DFT results

At the PBEsol level, ordered Cd0.75Hg0.25S0.5Te0.5 (Pmm2) shows a ρ of 6.064 g/cm³, an average nearest-neighbor distance ⟨dNN⟩ of 2.646 Å, an a-axis length of 4.390 Å, a length of lattice vector b of 4.394 Å, a c of 12.17 Å and a mean Hg-site bond distance (CN = 4) of 2.689 Å.